Al(N(CH3)2)3 adsorbed on Al/Cu-terminated θ-CuAl2(101) by detailed balance with unit sticking on rev-vdW-DF2 (remark: this method missed its lab check on binding energies) => log10 of the desorption rate constant in s⁻¹ at 200 °C -5.8, log10 of the desorption rate constant in s⁻¹ at 300 °C -1.6, log10 of the desorption rate constant in s⁻¹ at 400 °C 1.4
AlCl2F adsorbed on Al-terminated NiAl(100) by detailed balance with unit sticking on rev-vdW-DF2 (remark: this method missed its lab check on binding energies) => log10 of the desorption rate constant in s⁻¹ at 200 °C -11.5, log10 of the desorption rate constant in s⁻¹ at 300 °C -6.6, log10 of the desorption rate constant in s⁻¹ at 400 °C -3.1
Al(Me-amd)(CH3)2 adsorbed on Rh(111), Me-amd: N,N'-dimethylacetamidinate by detailed balance with unit sticking on r2SCAN+rVV10//rev-vdW-DF2 (remark: the same calculation in rev-vdW-DF2 missed its lab check on binding energies; some starts fell apart, so it may be short-lived; the slab's lower magnetic state isn't used) => log10 of the desorption rate constant in s⁻¹ at 400 °C -1.1